## amorphous InGaZnO₄ quenched at 270 K/ps, O atom (bonded to 1 In and 2 Zn at 1.89 to 2.09 Å), undefected host, quenched structure no. 2
HSE06 on r²SCAN geometries results
remark: such values missed their lab check; a learned potential made the glass
¹⁷O NMR quadrupolar coupling parameter C_Q: 1.81 MHz